- adlayer of dmbd on Al-terminated RuAl(100), 1.61 nm² cell, dmbd: 2,3-dimethylbutadiene: rev-vdW-DF2 (remark: a forced packing, past saturation; lies above a mixture of thinner and denser layers in rev-vdW-DF2) work function (3.1 per nm²) 3.90 eV, mean Bader charge per adsorbate (3.1 per nm²) -1.39 e
- SiH on Cu(111), 0.9 nm² cell: rev-vdW-DF2 work function (8.9 per nm²) 4.63 eV, mean Bader charge per adsorbate (8.9 per nm²) 0.07 e, work function (11.1 per nm²) 4.65 eV, mean Bader charge per adsorbate (11.1 per nm²) 0.07 e, work function (13.3 per nm²) 4.53 eV, mean Bader charge per adsorbate (13.3 per nm²) 0.07 e